We ran r²SCAN on Br trapped at a vacancy of Ti in TiSi2 (Cmcm) (Br next to 8 Si, including the vacancy's formation, Br taken from HBr with release of H2, removed Ti referred to the pure element) (remark: not checked against measurements) and found that its solution energy without ZPE correction is 7.73 eV and its solution energy E<sub>sol</sub> including zero-point energy is 7.73 eV.
We ran r²SCAN on Cu at the Si position in Mo<sub>3</sub>Si (Pm-3n, No. 223) (remark: not checked against measurements) and found that its Cu impurity formation energy, referenced to bulk Cu and bulk Si is 1.50 eV.